Calculated properties

SiO2 on Si(001) (model 2), Si atom (bonded to 1 O at 1.66 Å, 1 N at 1.70 Å and 2 Si at 2.35 to 2.37 Å; bonded to the added N; 2.7 Å into the Si from the interface) at a regular Si-Si bond with added NH (charge 0; 1.4 Å into the Si from the interface) in a stack | PBEsol ΔSCF on HSE06 geometries (remark: atoms' shifts narrowly missed their lab check; one small model of the interface; the frozen core made Si's shifts 12% too large in test molecules) | Si 2p BE shift (zero at the mean line inside defect-free Si): 1.21 eV | Si 2p ΔBE (initial-state part, ref. mean BE inside the Si without the defect): 0.61 eV | ΔBE(Si 2p), final-state term, w.r.t. mean line inside defect-free Si: 0.60 eV